Computed values

1. amorphous InGaZnO4 (cooled at 3 K/ps), H atom (neighbours Zn at 1.81 Å (which has 4 O), Zn at 1.88 Å (4 O); nearest O at 2.45 and 2.47 Å) with the most spin in its sphere at interstitial H (charge 0; as H on metal; nearest metals Zn at 1.8 Å, Zn at 1.9 Å, In at 2.5 Å, Ga at 2.8 Å and Zn at 3.4 Å): LAK on r²SCAN geometries (remark: a learned potential made the glass; the structure isn't a minimum in HSE06; this form is never the stable one in HSE06) Fermi contact term of the ¹H hyperfine interaction 817 MHz, principal value of A(¹H) with the smallest magnitude 814 MHz, middle eigenvalue of the ¹H hyperfine matrix (ordered by magnitude) 817 MHz, ¹H HFCC (largest-magnitude principal component) 818 MHz